- indium-doped tetragonal ZrO₂ (space group P42/nmc) with In on 6.25% of its cation sites and compensating vacancies on 1.56% of its O sites, clamped to the polar phase's (111) plane at -2% biaxial strain, in its own lowest orientation, one quasi-random Zr30In2O63 cell: r²SCAN+rVV10 Q_Bader(In), mean 2.01 e, Q_Bader(Zr), mean 2.69 e, Q_Bader(O), mean -1.35 e
- indium-doped tetragonal Hf₀.₅Zr₀.₅O₂ (space group P42/nmc) with In on 18.8% of its cation sites and compensating vacancies on 4.69% of its O sites, stress-free, one quasi-random Hf13Zr13In6O61 cell: r²SCAN+rVV10 (remark: the tetragonal cell is distorted, and is tetragonal only on average; nearer to cubic than to tetragonal) Q_Bader(In), mean 2.00 e, Q_Bader(Hf), mean 2.73 e, Q_Bader(Zr), mean 2.69 e, Q_Bader(O), mean -1.35 e